Computed values

We ran r2SCAN meta-GGA on Sc_Zr (11-fold site) in Zr6AuBi2 (space group #157) (substitution level 1/18) and found that its mean density of states in a window of roughly ±0.4 eV centred on EF is 0.681 states/eV per atom.

When V_Hf^× (8-fold site) in Hf4MoPd3 (space group #123) (32-site supercell) is calculated with r2SCAN+SOC, the mean density of states in a window of roughly ±0.4 eV centred on EF is 0.751 states/eV per atom.

When Mo_W in Nb6WRh (space group #200) (substitution level 1/4) is calculated with r2SCAN+rVV10, the mean density of states in a window of roughly ±0.4 eV centred on EF is 0.935 states/eV per atom.

We ran r2SCAN+SOC on NbPd6Zn (space group P4/mmm) and found that its mean density of states in a window of roughly ±0.4 eV centred on EF is 0.468 states/eV per atom.